Calculated properties

CuMnF4 (copper manganese fluoride) (#13) / r2SCAN+U / formation energy -2.40 eV atom⁻¹